At the r2SCAN meta-GGA level, neutral Sb on the In site (next to 1 P and 3 Sb) in trigonal In2PSb (P3m1) (supercell of 36 atoms) shows a calculated HOMO-LUMO gap of 0.000 eV.